gallium monophosphide, F incorporated on the P sublattice, charge state 0, optimized geometry with off-center F, similar to an interstitial-vacancy complex by PBEsol (remark: rough, as an atom is too loosely held to be harmonic) → stretching force constant between F and Ga (the 2 nearest Ga among the neighbors of F and of its starting site) 2.6 eV/Å², stretching force constant between F and Ga (the 3rd to 4th nearest Ga among the neighbors of F and of its starting site) 0.0 eV/Å²